Calculated properties

## TaBaO3 in Pm-3m
DFT (PBEsol) results
magnetic moment: 0.0 μB per atom

## Na9RhSi6O18 in R3
hybrid DFT (HSE06) results
calculated band gap E_g: 2.5 eV

## Ta2SmLaO8 in P2
hybrid DFT (HSE06) results
remark: 4f levels left out
calculated smallest direct gap: 5.87 eV
calculated E_g (with SOC): 5.53 eV

## AlIr3Dy2 in R-3m
DFT (r2SCAN) results
volume per atom: 18 Å³ per atom

## high-pressure delta-V2O5
r2SCAN+U results
heat of formation: -2.2 eV per atom
experimental value: V2O5 (Pmmn): formation enthalpy = -1600 kJ/mol (298 K)

## VRbCs2Te4 in Pnma
r2SCAN+rVV10 results
magnetic moment: 0.0 μB per atom

## Sr3Sc2Si3O12 in Ia-3d, (110) surface
DFT (r2SCAN) results
surface energy: 1.6 J/m²

## alpha-NaFeO2-type HfSrN2
hybrid DFT (HSE06) results
volume per atom: 14 Å³ per atom

## Nb2IrAl3 in P63/mmc
DFT (PBEsol) results
ρ_calc: 8.32 g/cc
ΔE vs. competing phases: -34 meV per atom
Fermi-level density of states: 0.53 per eV per atom

## Be2SiC2 in P42/nmc
DFT (r2SCAN) results
heat of formation: -0.1 eV per atom

## MoO3 in Pmc21
r2SCAN+U results
ρ_calc: 4.40 g/cc
ΔE vs. competing phases: 7 meV per atom
experimental value: MoO3 (orthorhombic, Pnma): density = 4.692 g/cm³

## CH3NH3Na2InSi(BF4)2F6 in P1
DFT (r2SCAN) results
heat of formation: -2.3 eV per atom

## ordered Rb2Mg1.5Hg1.5Te4 in C2
hybrid DFT (HSE06) results
calculated smallest direct gap: 2.44 eV
calculated E_g (with SOC): 2.23 eV

## Ga4Tl2Te9 in P4/m
DFT (r2SCAN) results
volume per atom: 33 Å³ per atom

## ordered Sn0.5Ge0.5Te0.5S0.5 in R3m, temperature: 300, bands: hse06, carriers: holes, doping: 19
strained cells' stresses (r2SCAN+rVV10) results
P-wave modulus (AMSET input): 68 GPa

## NbKO2F2 in Ama2
DFT (r2SCAN) results
heat of formation: -3.1 eV per atom

## Hf6CCl12 in R-3
hybrid DFT (HSE06) results
calculated band gap E_g: 1.1 eV

## W4Zn4Na2SiO16F6 in C2/m
r2SCANh results
calculated smallest direct gap: 4.48 eV
calculated E_g (with SOC): 4.40 eV
ρ_calc: 6.25 g/cc
ΔE vs. competing phases: 60 meV per atom

## GaCu3Te4 in Pmn21
r2SCAN, from the Fermi surface results
average plasma frequency: 3.06 eV

## LiBa3Nb2O11B2F in Amm2
DD-r2SCANH with spin-orbit coupling results
calculated band gap E_g: 5.1 eV

## ordered Cs1.5Rb0.5PbSi in P1
hybrid DFT (HSE06) results
heat of formation: -0.2 eV per atom

## ordered Na0.5Li3.5Cu2PbSn in P-42m
DFT (r2SCAN) results
absolute reflectance anisotropy between polarizations at 633 nm: 5 points
CIELAB a* − b*: 74

## In2SiS in P3m1
DFT (r2SCAN) results
shear modulus of elasticity: 18 GPa
tensile modulus: 47 GPa

## CdPdHf2Mg2B6 in P3m1
DFT (r2SCAN) results
heat of formation: -0.6 eV per atom

## TmLa3 in P63/mmc
DFT (r2SCAN) results
volume per atom: 36 Å³ per atom

## Al2SiB2 in Pnma
time-dependent r2SCAN results
main peak position of the TDDFT energy-loss function: 18.7 eV

## La3Al2I4 in P3m1, (0001) surface
DFT (r2SCAN) results
surface energy: 0.0 J/m²

## InRbI2 in Pnma
HSE06+D3 results
volume per atom: 42 Å³ per atom

## ScTc2 in P63/mmc
DFT (r2SCAN) results
ρ_calc: 7.93 g/cc
ΔE vs. competing phases: 10 meV per atom
cohesive energy: 5.82 eV per atom
Fermi-level density of states: 0.91 per eV per atom

## Pt2MgBaO6 in P63/mcm, temperature: 300
hybrid DFT (HSE06) results
lattice thermal conductivity along the c axis at 300 K (BTE, HSE06): 2.87 W/(m·K)

## Nd3Na2Te2Se3 in R3m
DFT (r2SCAN) results
bulk modulus: 39 GPa

## BP in P63mc, (10-10) surface
r2SCAN+rVV10 results
surface energy: 2.3 J/m²